{"formula": "GdLuO3", "sg": "R3c", "xc": "HSE06 hybrid DFT", "calculated minimum direct band gap [eV]": 5.81, "calculated band-gap energy (incl. SOC) [eV]": 5.55}